crystal; system; method; remark; harmonic wavenumber ν̃ of the 7th highest guest mode in a rigid glass matrix [cm^-1]; harmonic wavenumber ν̃ of the 8th highest guest mode in a rigid glass matrix [cm^-1]; harmonic wavenumber ν̃ of the 9th highest guest mode in a rigid glass matrix [cm^-1]
amorphous GeS2; one CO2 molecule, at one cell's lowest site, centred 3.14 Å from the nearest atom of the undisturbed glass, closest contact O to S 3.13 Å, at rest; r2SCAN+rVV10; a learned potential made the glass; 60; 50; 40